Calculated properties

Zr2P3S in P4mm by r²SCAN+rVV10, with independent particles -> k_film(365 nm) 2.41, Re(ñ) of the film at 365 nm 3.03
ilmenite CdTiO3 in R-3 by Boltzmann equation in r²SCAN -> Wigner coherence term as a fraction of the total lattice thermal conductivity at room temperature (r2SCAN, Boltzmann transport) 6.77 %, highest-to-lowest directional ratio of lattice thermal conductivity κl at room temperature obtained by solving the BTE with r2SCAN force constants 1.16, κ_lat along the lowest-conductivity axis (T = 300 K, BTE, r²SCAN) 5.59 W/mK, mean fractional phonon linewidth at room temperature from r²SCAN Boltzmann transport calculations 2.88 %, r2SCAN direction-averaged lattice thermal conductivity κL at room temperature 6.2 W/mK
Ni5O8 in R-3m by r²SCAN+U -> net spin moment 0.00 Bohr magnetons per atom
Nb3GaSi in Cmmm by DFT-r2SCAN -> ρ(300 K) for 8 nm × 8 nm wire (r2SCAN, SOC-corrected where applicable) 55.4 uOhm cm, Drude momentum relaxation time of electrons at room temperature in r2SCAN, with any spin-orbit coupling correction included 15.4 fs, electrical resistivity due to phonon scattering at 77 K in the Ziman approximation, using r2SCAN with any correction for spin-orbit interaction 4.54 uOhm cm, Drude plasma frequency from r2SCAN, SOC-corrected where applicable 3.00 eV, d ln ρe-ph/dT at room temperature (r2SCAN, SOC-corrected where applicable) 0.378 % per K, ρ_max/ρ_min over crystal directions 1.23
ordered CdGeAs0.5P1.5 in C2 by r²SCAN+rVV10 -> shear modulus of elasticity 37 GPa, Young's modulus (Y) 94 GPa
TiV3B8 in P6/mmm by DFT-r2SCAN -> shear modulus of elasticity 260.8 GPa, Young's modulus (Y) 600 GPa
La4AgTe3 in P2/c by r²SCAN+rVV10 (remark: without scattering by electrons; metallic, and in good metals electrons carry most of the heat; the lattice part leaves out scattering by electrons, so may be too high) -> lattice thermal conductivity along the a axis at room temperature from the Boltzmann transport equation with r2SCAN 9.30 W/mK, lattice contribution to the thermal conductivity along b at room temperature (Boltzmann transport, r2SCAN meta-GGA) 8.66 W/mK, lattice contribution to the c-axis thermal conductivity at room temperature from Boltzmann transport theory at the r2SCAN level 8.58 W/mK, directionally averaged lattice thermal conductivity κl at room temperature for a monoisotopic composition (Peierls–Boltzmann equation, r2SCAN) 9.04 W/mK, highest principal lattice thermal conductivity (LTC) at room temperature from an r2SCAN phonon BTE calculation 9.55 W/mK
potassium metatitanate (K2TiO3) in Cmcm by DFT-r2SCAN -> mean atomic volume 15.8 A^3/atom
LaIr3Ge2 in P6/mmm by DFT-r2SCAN -> net spin moment 0.00 Bohr magnetons per atom
stannite Cu2BeSnS4 by strained cells' levels (r²SCAN, without spin-orbit coupling) -> hole deformation potential Ξh 1.4 eV
Ca2MgPd2 in Immm, (0 1 1) face by DFT-PBEsol -> γ_surf 0.93 J/m2
CuMoO4-III in P-1 by DFT-HSE06 -> calculated minimum direct band gap 3.37 eV, calculated band gap with SOC 3.33 eV
Mo6ZnSi in Pm-3 by DFT-r2SCAN -> mean atomic volume 14.7 A^3/atom
VSBr in I-4m2 by DFT-r2SCAN (remark: the magnetic order is undecided) -> maximum local moment m_max 1.73 μB, magnetic polarization J 0.00 T
In5As3S3 in Pmm2, (0 1 0) face by r²SCAN+rVV10 -> γ_surf 0.67 J/m2
K2Mg3Ge5O14 in P-1, NSP calculation by r²SCAN+U -> shear modulus of elasticity 50.4 GPa, Young's modulus (Y) 127 GPa
strontium gallate (SrGa2O4) in P2_1/c, gap: HSE06, wavelength: 589, thickness: 500 by r²SCAN with independent particles and HSE06's gap -> variation of the optical absorption onset with polarisation 0.07 eV, absorption coefficient at 589 nm 0.00 per μm, photovoltaic efficiency limit for an absorber thickness of 500 nm 0.0 %, ion-clamped dielectric constant within the independent-particle approximation (IPA) 3.01, νd 44.0
NbPd2 in Immm, (0 0 1) face by DFT-r2SCAN -> γ_surf 2.13 J/m2
2H-AgNiO2 in P63/mmc by DFT-r2SCAN -> net spin moment 0.25 Bohr magnetons per atom
Zn2Ga2Ti2O9 in C2/m, NSP calculation by r²SCAN+U -> calculated density 4.97 g/cm³
Fe8Ga2Ge in C2/m by DFT-r2SCAN -> B0 150 GPa
AgIn2SbTe2 in I-4m2 by HSE06+D3 -> net spin moment 0.00 Bohr magnetons per atom
inverse trirutile Mn2TeO6 in P21/c by DFT-HSE06 -> calculated energy band gap 1.59 eV
ScGa(BO3)2 in R-3 by DFT-HSE06 -> BTE-calculated κ_latt in the direction of easiest heat flow at room temperature (DFT-HSE06) 14.52 W/mK, relative increase in HSE06 κph at room temperature with all elements monoisotopic 1.53 %